Computed values

[r²SCAN] tetragonal AlInBaO₄ (I4mm): hole effective mass (harmonic mean over directions) = 1.505 m0
[r²SCAN] BaTa2Se2S4 (Cm): hole effective mass (harmonic mean over directions) = 0.550 m0
[r²SCAN] NiMn2NbO6 (P1): hole effective mass (harmonic mean over directions) = 3.193 m0, Voigt–Reuss–Hill shear modulus = 65.68 GPa, polycrystalline Young's modulus (Hill) = 174.7 GPa, maximum atom-resolved spin moment = 4.187 μ_B, ν_VRH = 0.330, longitudinal sound velocity v_l (polycrystalline) = 6.851 km/s
[HSE06+D3] monoclinic Nb₂FeS₆ (Cm) (remark: doubtful): hole effective mass (harmonic mean over directions) = 1.928 m0
[LMBJ] rhombohedral GaYCl₆ (R-3), in the unit cell of BiGaCl₆: hole effective mass (harmonic mean over directions) = 3.495 m0
[PBEsol] hexagonal La₂RbCsO₄ (P-6m2): hole effective mass (harmonic mean over directions) = 1.531 m0, Voigt–Reuss–Hill shear modulus = 31.92 GPa, polycrystalline Young's modulus (Hill) = 83.34 GPa, elastic tensor component C11 = 154.6 GPa, elastic tensor component C12 = 59.11 GPa
[BEEF-vdW] tetragonal TaScN₂O (P4mm) (remark: doubtful): hole effective mass (harmonic mean over directions) = 0.651 m0
[TM] monoclinic ZnSnMg₂O₄ (P2/m), at 4 GPa (remark: doubtful): hole effective mass (harmonic mean over directions) = 0.915 m0